Task: estimate the DFT (r2SCAN) result for an O atom (bonded to 1 Ga and 2 Zn; 2.00 Å from the defect) at an O vacancy holding two H (charge +2; as one H on metal and a hydroxyl; the missing O was bonded to 3 In and 1 Zn; nearest metals Zn at 1.9 Å, In at 2.0 Å, In at 2.3 Å, In at 2.9 Å and Zn at 3.7 Å) in amorphous In-Ga-Zn oxide (In:Ga:Zn = 1:1:2) (remark: such values missed their lab check; a learned potential made the glass).
Answer: electric quadrupole coupling constant C_Q of the O-17 nucleus -4.08 MHz and electric field gradient asymmetry parameter 0.71

Task: estimate the PBE0-D3(BJ)//ωB97X-D3(BJ) result for the gas-phase dissociative ionization e⁻ + AlHMe → AlH + CH3⁺ + 2 e⁻ (remark: not checked against measurements).
Answer: thermodynamic energy threshold E_thr at 0 K 12.06 eV

Q: What does ωB97M-V//ωB97X-D3(BJ) give for the gas-phase dissociation GeFBr3⁺ → GeFBr2⁺ + Br (remark: not checked against measurements)?
A: The dissociation energy at 0 K is 0.98 eV.

Task: estimate the HSE06-D3(BJ)//r²SCAN+rVV10 result for the reaction Zr* + 4 F* + PMe3(g) → ZrF4(PMe3)(g) at the added Zr atom (originally bonded to 6 F) on β-ZrF4(100) with one added ZrF4 unit (1.54 nm² surface cell) (remark: not checked against measurements).
Answer: energy change of the overall reaction per etched atom 0.72 eV

Task: estimate the r²SCAN + transition-state theory with r²SCAN vibrations result for the Al vacancy on Al-terminated L12 Al3Lu(110) (unreconstructed, termination with the lowest surface energy) (remark: this method missed its lab check on pure metals' adatoms; a lower path may exist; this ideal face wouldn't be stable in equilibrium).
Answer: log10 of the in-plane defect diffusivity perpendicular to [001] in cm²/s at 300 °C -15.2, log10 of the surface-layer thickness–diffusivity product for mass transport (δD, cm^3 s^-1), 100 °C, across [001], at exact stoichiometry -34.6, log10 of the surface-layer thickness–diffusivity product for mass transport (δD, cm^3 s^-1), 300 °C, across [001], at exact stoichiometry -25.8 and log10 of the surface-layer thickness–diffusivity product for mass transport (δD, cm^3 s^-1), 400 °C, across [001], at exact stoichiometry -23.4

Task: estimate the scalar-relativistic MP2 result for an isolated Ti⁰–Kr⁰ atom pair (zero of energy at infinitely separated atoms, lowest electronic state obtained) (remark: not checked against measurements).
Answer: interaction energy at a separation of 1.5 Å 19.31 eV, interaction energy at a separation of 1.6 Å 13.64 eV, interaction energy at a separation of 1.8 Å 6.694 eV, interaction energy at a separation of 2 Å 3.313 eV, interaction energy at a separation of 2.2 Å 1.734 eV and interaction energy at a separation of 2.4 Å 0.995 eV

Q: What does HSE06-D3(BJ)//r²SCAN+rVV10 with a ωB97M-V cluster correction give for the reaction Ge2H6(g) → Ge2H5* + H* (dissociative adsorption) at the two atoms of one dimer (bare Si and bare Si) on hydrogen-passivated (2×1) reconstruction of the silicon (001) surface, outside the reaction site (2.36 nm² surface cell) (remark: r2SCAN+rVV10 missed its lab check on barriers)?
A: The activation energy from the adsorbed state is 0.35 eV, the transition-state energy relative to the separated reactants is -0.25 eV, the reverse barrier is 2.55 eV and the ΔE‡_overall, largest rise from any state to a subsequent one is 0.35 eV.

Task: estimate the DFT (r2SCAN) result for H at an interstitial site in low-density amorphous InGaZnO4, ρ = 5.53 g cm⁻³ (charge state +1, hydroxyl group, bonds O–Zn 1.97 Å, O–Ga 2.21 Å, O–In 2.25 Å, nearest H···O contact 2.69 Å) (remark: a learned potential made the glass; this method's wavenumbers just missed their lab check).
Answer: calculated harmonic O-H stretch frequency 3716 1/cm, O–H bond distance 0.968 Å and Bader charge of H 0.58 e

Q: What does r²SCAN with HSE06 band edges + a polaron self-interaction correction give for hafnium-site magnesium (Mg_Hf) in hafnium zirconium oxide HfZrO4 (#65) (remark: the host's gap may be too narrow; the carriers probably lie mostly on the host's atoms)?
A: The (1-/2-) level relative to the valence band maximum is 0.95 eV and the (1-/2-) level's depth below the conduction band minimum is 4.35 eV.

Q: What does PBEsol on r²SCAN+rVV10 geometries give for a free-standing (101) slab of tetragonal (P42/nmc) ZrO2 with 5 cation layers (Miller indices refer to a 3.6 × 3.6 × 5.2 Å cell, 1×2 supercell, clean surfaces) (remark: not checked against measurements)?
A: The surface energy σ (mean of both faces) is 1.17 J/m2, the energy with respect to the bulk monoclinic (P21/c) phase is 409.4 meV per cation, the E_rel of the parent crystal (reference: bulk monoclinic P21/c) is 78.7 meV per cation and the abs. face-to-face vacuum-level offset is 0.00 eV.

Q: What does rev-vdW-DF2 give for Pt(CH3)* + H* -> Pt* + CH4* on platinum(111) (remark: this method missed its lab check; the saddle is only one stage's, and another may be higher; DFT didn't follow the whole path)?
A: The activation energy relative to the separately adsorbed reactants is 0.47 eV.

Q: What does r²SCAN-D4//ωB97X-D3(BJ) give for gas-phase dissociative attachment (e + MnI(CO)4 → CO + MnI(CO)3⁻) (remark: not checked against measurements; the double hybrid and the other functionals disagree)?
A: The thermodynamic energy threshold E_thr at 0 K is -1.07 eV.

Task: estimate the HSE06-D3(BJ)//r²SCAN+rVV10 result for the etch step *AsH2 + *AsH → *As + AsH3(g) (AsH3 forming from AsH2 and a neighbouring AsH; once the site has reacted with 3 HF) on clean In0.5Ga0.5As(110) (1.46 nm² surface cell) (remark: not checked against measurements; the alloy is an ordered stand-in; the initial surface may have a lower form).
Answer: overall reaction energy to the desorbed products 1.79 eV and reaction energy excluding product desorption 0.72 eV

Q: What does transition-state theory on r²SCAN+rVV10 give for the reaction O-H* + HfCl4 → O-HfCl3* + HCl at a full inhibitor layer of iodoethane (bound by EtI → C2H5* + I*; 1.7 per nm²) on amorphous HfO2 surface with an OH density of 6.7 nm⁻² (1.19 nm² surface unit cell, gas-phase pressure of 10 Pa) (remark: not checked against measurements; one patch of a glass that a learned potential made; with estimated vibrations)?
A: The activation energy for reaction out of the adsorbed state from the Arrhenius equation at 250 °C is 1.19 eV, the log10 of the attempt frequency for reaction from the adsorbed state in s⁻¹ at 250 °C is 13.1, the log10 k_fwd (k_fwd in s⁻¹, adsorbed reactant) at 250 °C is 1.6, the log10(k_−1/s⁻¹) for the reverse step at 250 °C is 9.7 and the log10 of the reactive sticking probability at 250 °C is -0.3.

Q: What does optB88-vdW//rev-vdW-DF2 give for Mo(PF3) on β-Mo2N(001) with both Mo and N atoms in the terminating layer (remark: the same calculation in rev-vdW-DF2 missed its lab check)?
A: The formation energy relative to Mo(s), HF(g), PH3(g) and H2(g) is -1.05 eV.

Task: estimate the PBE0-D3(BJ)//ωB97X-D3(BJ) result for dissociative electron attachment to gas-phase Te(CF3) giving CF3⁻ and Te (remark: not checked against measurements).
Answer: thermodynamic energy threshold E_thr at 0 K 0.61 eV

Q: What does transition-state theory with Eckart tunneling on PBE0-D3(BJ)//ωB97X-D3(BJ) give for the gas-phase protolysis SiH2Cl2 + (CH3)2NNH2 → SiH2ClNHN(CH3)2 + HCl (remark: the same calculation in ωB97M-V missed its lab check on rates)?
A: The log10 rate constant (cm3 molecule-1 s-1, 100 °C, high-P limit) is -18.7, the log10 rate constant (cm3 molecule-1 s-1, 200 °C, high-P limit) is -18.0, the log10 rate constant (cm3 molecule-1 s-1, 300 °C, high-P limit) is -17.4 and the log10 rate constant (cm3 molecule-1 s-1, 400 °C, high-P limit) is -17.1.

Q: What does optB88-vdW//rev-vdW-DF2 give for the splitting of surface-bound SiH2OC(CH3)(CHC(CH3)(O)) into surface-bound acac and SiH2 fragments on the RhSi(011) slab terminated by silicon (structure type MnP, cell edges b < a < c) (acac: acetylacetonate) (remark: the same calculation in rev-vdW-DF2 missed its lab check)?
A: The activation energy from the adsorbed reactant is 1.13 eV.

Task: estimate the r²SCAN+rVV10 result for the reaction Ru(tmm)(CO)3 → Ru(tmm)(CO)2* + CO* (Ru(tmm)(CO)3 = tricarbonyl(trimethylenemethane)ruthenium) at a full inhibitor layer of acetic acid (bound by AcOH → C2H3O2* + ½ H2; 7.4 per nm²), less one molecule per cell, on clean W(110) surface (1.48 nm² supercell) (remark: not checked against measurements; a lower path may exist; an unconfirmed saddle; the inhibitors move aside, over an unknown barrier).
Answer: transition-state energy relative to the separated reactants 2.00 eV, activation barrier from the adsorbed state 2.34 eV and inhibitor-induced shift in transition-state energy (inhibited minus uninhibited surface, each at its best site) 7.73 eV

Q: What does DFT (r2SCAN) give for a hydrogen–carbon defect pair (H_i–C_O) in monoclinic Ga2O3 (+3 charge state, on the oxygen site with 3 gallium neighbors between 1.84 and 1.94 Å) (remark: such values missed their lab check, which had only other elements)?
A: The initial-state Ga 2p core-level binding energy shift relative to the pristine crystal for an atom 2.1 Å from the defect center is 0.92 eV, the initial-state contribution to the Ga 2p XPS binding-energy shift from the pristine crystal, averaged over 2 atoms 2.6 Å from the defect centre is 1.50 eV, the initial-state contribution to the Ga 2p XPS binding-energy shift from the pristine crystal, averaged over 2 atoms 2.8 Å from the defect centre is 1.26 eV and the initial-state Ga 2p core-level binding energy shift relative to the pristine crystal for an atom 3.3 Å from the defect center is 1.54 eV.

Q: What does RPBE ΔSCF on r²SCAN+rVV10 geometries give for a surface Rh atom (bonded to 9 Rh, and to P of the adsorbate; level with the adsorbate-free surface's top heavy atom; one of 2 alike) beside reacted PCl3 (split into P (on Rh) and 3 × Cl (on Rh)) on clean Rh(111) surface (adsorbate coverage of 1.01 per nm²) (remark: its lab check passed, but had no case like this; other products may be lower)?
A: The rhodium 3d5/2 electron binding energy below the Fermi level after calibration against a single experimental peak is 307.04 eV and the ΔE_B(Rh 3d5/2) relative to the substrate line is -0.18 eV.

Task: estimate the r²SCAN+SOC + a Boltzmann size-effect model result for Ru (no grain boundaries, completely diffuse surface scattering, orientation average).
Answer: resistivity at 295 K for a film thickness of 5 nm 11.5 μΩ·cm, resistivity at 295 K for a film thickness of 10 nm 9.10 μΩ·cm, resistivity at 295 K for a film thickness of 20 nm 7.83 μΩ·cm and resistivity at 295 K for a film thickness of 50 nm 7.07 μΩ·cm

Q: What does ωB97M-V/SMD//B3LYP-D4 with no outer waters give for the aqueous conversion of [ZrCl(OH)2(H2O)3]⁺ (distorted octahedral, singlet) to [ZrCl(OH)2(H2O)5]⁺ (dodecahedral, singlet) (water in the balanced reaction taken as liquid) (remark: not checked against measurements)?
A: The ΔG°(25 °C) is 25.8 kJ mol⁻¹.

Q: What does DFT (r2SCAN) give for polar orthorhombic HfO2 (space group 29) with cation-site In at 6.25% and compensating O vacancies on 1.56% of the O sublattice (stress-free, one Hf30In2O63 SQS, homogeneous ferroelectric reversal along the tetragonal-mediated path) (remark: not checked against measurements)?
A: The energy barrier for polarization reversal is 66.2 meV per formula unit, the ΔE between final and initial polarization states, E_final − E_initial, with dopants kept on their original sites is -1.3 meV per formula unit and the P_s = ΔP/2 along the c axis is 48.5 μC/cm2.